Simulation summary

the gas-phase dissociative electron attachment e⁻ + NbF4(NCO) → NbF4⁻ + NCO; r2SCAN-D4//ωB97X-D3(BJ) (remark: not checked against measurements); thermodynamic energy threshold E_thr at 0 K: 2.65 eV
bare Ru(0001) surface, C atom (bonded to H, C and N, and to Ru of the surface; one of 2 alike) of intact adsorbed 1,3-dimethylimidazol-2-ylidene, coverage 0.99 × 10¹⁴ cm⁻²; r2SCAN+rVV10; d_C-H: 1.08 Å; d(C–C): 1.43 Å; d_C-N: 1.46 Å; C–Ru bond length to the surface: 2.21 Å; height relative to the topmost heavy atom of the surface before adsorption: 2.2 Å
alpha-quartz SiO2 in P3221, B on Si's site next to Mg on Si's site, charge 0, spin 1/2, about C1 symmetry, nucleus: O with 1 O at 1.33 Å and 1 Si at 1.72 Å, 1.33 Å from the atom with the most spin; r2SCAN on HSE06 geometries (remark: in a test radical the isotropic part was over 25% off the all-electron value); ¹⁷O Fermi contact term: -45.8 MHz; ¹⁷O axial hyperfine parameter b with A∥ = a + 2b: -61.5 MHz
RhSn4 in #142, relaxed using the r2SCAN functional; PBEsol; product of bulk resistivity and electron mean free path for current along a, with constant mean free path: 20.3 ×10⁻¹⁶ Ω m²; ρ₀λ product along c (constant mean free path approximation): 22.7 ×10⁻¹⁶ Ω m²; ratio λ/⟨σ⟩ of mean free path to direction-averaged conductivity (constant λ): 21.0 ×10⁻¹⁶ Ω m²
B2 ruthenium aluminide, Hf_Ru center; PBEsol (remark: not checked against measurements); diagonal component of the isotropic elastic dipole tensor, P_11 = P_22 = P_33 (positive for lattice expansion): 12.9 eV
amorphous Al2O3 with 7.2 OH per nm², reaction Ru(PhEt)(Et-chd) → Ru(PhEt)* + Et-chd (Ru(PhEt)(Et-chd) = (1-ethyl-1,4-cyclohexadiene)(ethylbenzene)ruthenium), 1.11 nm² cell, gas at 10 Pa; transition-state theory on optB88-vdW//r2SCAN+rVV10 (remark: r2SCAN+rVV10 missed its lab check on sticking probabilities; a lower path may exist; an upper limit; from a constrained structure, not a true saddle; one patch of a glass that a learned potential made; the slab has a lower form; with estimated vibrations); log10 of the net rate per site in s⁻¹ at 150 °C, ignoring competing reactions: -19.4; log10 of the net rate per site in s⁻¹ at 250 °C, ignoring competing reactions: -14.7; log10 of the net rate per site in s⁻¹ at 350 °C, ignoring competing reactions: -12.4; log10 of the net rate per site in s⁻¹ at 450 °C, ignoring competing reactions: -10.7
aqueous conversion of [Zn(HCO3)(OH)(H2O)4] (octahedral, singlet, ligand bound by 1 O, protonated at O) to [Zn(HCO3)(OH)(H2O)2] (tetrahedral, singlet, ligand bound by 1 O, protonated at O), balanced by liquid water; ligand, in any protonation state: carbonate; ωB97M-V/SMD//B3LYP-D4 with 12 explicit outer waters and a learned potential's vibrations (remark: not checked against measurements; unsure by about 10 kJ/mol); standard Gibbs energy change at 25 °C: 0.0 kJ/mol
Ruddlesden-Popper Sr2HfO4, (001) film at -2% biaxial strain, space group Pbca, the ideal Ruddlesden-Popper cell's axes a ≤ b; r2SCAN+rVV10 (remark: not checked against measurements); a: 4.021 Å; lattice parameter b: 4.021 Å; unit-cell dimension c: 12.944 Å; V_f.u.: 104.63 Å^3; average cation–anion–cation bond angle between linked octahedra: 157.5 degrees
the gas-phase reaction SeH(SH) → Se + H2S; r2SCAN-D4//PBE0-D3(BJ) (remark: not checked against measurements); ΔH_rxn at 298 K: 178.3 kJ/mol
substitutional Al on the N site in the TiN(001)/m-HfO2(010)/TiN(001) MIM stack, O-rich by 7.5 per nm², electrode surface layer at interface 1, local coordination 5×Ti, areal concentration 9.4×10¹³ cm⁻²; r2SCAN (remark: one site in one model; the defect moves or rebonds away from this site; includes another atom's leaving its site; includes a wider rearrangement of the stack; only its sign was checked against measurements); ΔΦ_B,n (> 0 when the effective work function increases): -0.26 eV
cobalt in #225, free-standing (100) slab, 0.52 nm thick,, thickness of 3 atomic planes; PBEsol (remark: not checked against measurements); excess energy with respect to bulk at 0 K: 0.747 eV/atom; excess energy per unit nominal surface area at 0 K: 2.99 J m⁻²
a-InGaO (In:Ga = 1:2), O atom (bonded to 1 In and 2 Ga; 2.34 Å from the defect) at interstitial H (charge -1; as H on metal; nearest metals In at 1.8 Å, Ga at 1.9 Å, Ga at 3.2 Å, In at 3.3 Å and Ga at 3.7 Å); r2SCAN (remark: not checked against measurements; a learned potential made the glass; usually not the lowest form at this charge; without the cell's charged background, about 0.2 eV higher per unit of positive charge; with the core hole its sign may differ); initial-state chemical shift of the O 1s binding energy from its mean in the defect-free film: -0.33 eV; initial-state ΔBE(O 1s) vs. the same atom without the defect: -0.24 eV
a single Bi adatom on Ir(111); RPBE (remark: the same calculation in r2SCAN+rVV10 missed its lab check on barriers); activation energy for adatom hopping along the easiest direction: 0.228 eV
As dangling bond (backed by one As, one Ga and one In) with added F near the interface of Al2O3 on As-terminated In0.5Ga0.5As(001), 0.9 Å into the In0.5Ga0.5As from its upper (001) interface with Al2O3, arsenic-terminated (interface 1); r2SCAN (remark: one site in one model; the site was built around H, so may be tight; a lower structure may be missing; the passivant doesn't stay bonded at the defect; the defect moves or rebonds away from this site; not checked against measurements); binding energy (positive if bound) relative to interstitial F 8.6 Å into the In0.5Ga0.5As (Fermi level at the VBM of In0.5Ga0.5As): 2.20 eV; binding energy (positive if bound) relative to interstitial F 8.6 Å into the In0.5Ga0.5As (Fermi level at mid-gap of In0.5Ga0.5As): 2.11 eV; binding energy (positive if bound) relative to interstitial F 8.6 Å into the In0.5Ga0.5As (Fermi level at the CBM of In0.5Ga0.5As): 2.07 eV
Si–O bond cleavage in Si(OH)2F-OSi(OH)3 (a cluster model of SiO2) by HF in aqueous solution, associative pathway, 3 additional explicit waters, etchant concentration 1 mol/L; r2SCAN-D4/SMD//B3LYP-D4 (remark: this method missed its lab check); effective activation Gibbs energy at 25 °C (maximum rise above the lowest preceding minimum, reactants included): 34.7 kJ/mol; common logarithm of the transition-state theory (TST) rate per bond per second in 1 molar etchant at 25 °C: 6.7
gallium phosphide in #216, undissociated screw dislocation, Burgers vector 1/2⟨110⟩, line along ⟨110⟩, core structure: shuffle set, in the middle of a six-membered ring, dipole array with cores 19 Å apart; dielectric-dependent r2SCAN hybrid on r2SCAN geometries (remark: not checked against measurements); line energy of the dislocation, sum of core energy and elastic strain energy: 0.987 eV/Å